Li2HgGeSe4 (Pmn21): calculated and measured properties

Band gap
- measured: 2.27 eV (orthorhombic)
- calculated, DFT-r2SCAN: 1.51 eV
- calculated, DFT-HSE06: 2.02 eV
- calculated, r2SCAN+rVV10: 1.51 eV

Density
- measured: 5.119 g/cm³ (orthorhombic, calculated from X-ray cell)
- calculated, DFT-r2SCAN: 5.04 g/cm³
- calculated, r2SCAN+rVV10: 5.14 g/cm³